DFT results

[r²SCAN + spin-orbit coupling] Ag2SnTe2Se (Cmc21), holes (remark: The undoped crystal's own electrons and holes change the coefficient by 10 μV/K or more up to 10¹⁹ per cm³ at 300 K, up to 10²⁰ at 600 K and up to 10²⁰ at 900 K, and the second set's often at heavier doping and lower temperature too. Those values, of which some even have their sign reversed, hang on the gap, and on giving electrons and holes the same relaxation time. r2SCAN usually makes a gap too narrow. HSE06 gives these bands a gap of 0.37 eV): Seebeck coefficient S at T = 600 K and doping concentration 1e+18 cm⁻³ = -89 μV/K, Seebeck coefficient S at T = 600 K and doping concentration 1e+19 cm⁻³ = 22 μV/K, Seebeck coefficient S at T = 600 K and doping concentration 1e+20 cm⁻³ = 228 μV/K, Seebeck coefficient S at T = 600 K and doping concentration 1e+21 cm⁻³ = 82 μV/K
[HSE06 + spin-orbit coupling] bismuth gallium selenide (BiGaSe₃) (Ama2, no. 40), conduction-band electrons: Seebeck coefficient S at T = 600 K and doping concentration 1e+18 cm⁻³ = -515 μV/K, Seebeck coefficient S at T = 600 K and doping concentration 1e+19 cm⁻³ = -323 μV/K, Seebeck coefficient S at T = 600 K and doping concentration 1e+20 cm⁻³ = -172 μV/K, Seebeck coefficient S at T = 600 K and doping concentration 1e+21 cm⁻³ = -68 μV/K
[r²SCAN + spin-orbit coupling] HgCd2Se3 (Cc), holes (remark: The undoped crystal's own electrons and holes change the coefficient by 10 μV/K or more up to 10¹⁸ per cm³ at 600 K and up to 10¹⁹ at 900 K, and the second set's often at heavier doping and lower temperature too. Those values, of which some even have their sign reversed, hang on the gap, and on giving electrons and holes the same relaxation time. r2SCAN usually makes a gap too narrow. HSE06 gives these bands a gap of 0.81 eV): Seebeck coefficient S at T = 600 K and doping concentration 1e+18 cm⁻³ = 205 μV/K, Seebeck coefficient S at T = 600 K and doping concentration 1e+19 cm⁻³ = 401 μV/K, Seebeck coefficient S at T = 600 K and doping concentration 1e+20 cm⁻³ = 222 μV/K, Seebeck coefficient S at T = 600 K and doping concentration 1e+21 cm⁻³ = 93 μV/K
[r²SCAN + spin-orbit coupling] LaAgOTe (P4/nmm), electrons: Seebeck coefficient S at T = 600 K and doping concentration 1e+18 cm⁻³ = -746 μV/K, Seebeck coefficient S at T = 600 K and doping concentration 1e+19 cm⁻³ = -548 μV/K, Seebeck coefficient S at T = 600 K and doping concentration 1e+20 cm⁻³ = -351 μV/K, Seebeck coefficient S at T = 600 K and doping concentration 1e+21 cm⁻³ = -164 μV/K